At the PBEsol ΔSCF on HSE06 geometries level, a Zr atom (bonded to 6 O at 2.04 to 2.24 Å; 3.6 Å from the defect's centre; 3.6 Å into the amorphous ZrO2 from the interface) at an O vacancy (charge 0; 4.2 Å into the amorphous ZrO2 from the interface) in a stack of amorphous ZrO2 film on amorphous Al2O3 (remark: atoms' shifts narrowly missed their lab check; one small model of the interface; includes a wider rearrangement of the stack) shows a Zr 3d core-level shift with respect to the mean binding energy in the interior of a-ZrO2 without the defect of -0.66 eV, a ΔE_init(Zr 3d) relative to the mean binding energy inside defect-free a-ZrO2 of -0.30 eV and a final-state relaxation component of the zirconium 3d photoemission shift from the average line inside the amorphous ZrO2 before the defect is introduced of -0.36 eV.